DFT results

formula & space group & case & functional & remark & result \\
\hline
orthorhombic ZnInAlO4 & Cmcm & Sn atom occupying an In lattice site & DD-RSH-CAM & - & ε(+/0) − E_v 4.85 eV; E_c − ε(+/0) 0.03 eV \\
orthorhombic MgTe2O5 & Pbcn & C atom occupying an O lattice site, site 4c at 0 0.44 0.25, in the growth that favours it most & r²SCAN with HSE06 band edges & further charges may be stable & defect formation energy at the valence band maximum (q = +4) 3.08 eV; defect formation energy at the valence band maximum (q = +3) 3.38 eV; defect formation energy at the valence band maximum (q = +2) 3.69 eV; defect formation energy at the valence band maximum (q = +1) 4.95 eV; defect formation energy at the valence band maximum (q = 0) 6.62 eV; defect formation energy at the valence band maximum (q = -1) 7.23 eV \\
2H-MoS2 & P63/mmc & C on S's site next to Ti on Mo's site & hybrid DFT (HSE06) & - & E_bind (energy cost of separating the pair) for C_S (q = 0) + Ti_Mo (q = 0) → (C_S–Ti_Mo) (q = 0) 0.21 eV; E_bind (energy cost of separating the pair) for C_S (q = 0) + Ti_Mo (q = -1) → (C_S–Ti_Mo) (q = -1) 0.11 eV; E_bind (energy cost of separating the pair) for C_S (q = 0) + Ti_Mo (q = -2) → (C_S–Ti_Mo) (q = -2) -0.09 eV \\
orthorhombic VNiP & Pnma & dilute Al solute & DFT (r2SCAN) & it replaces P; with a chemical potential of -1.81 eV for the replaced atom & solution energy E_sol (elemental solute reference) -0.20 eV \\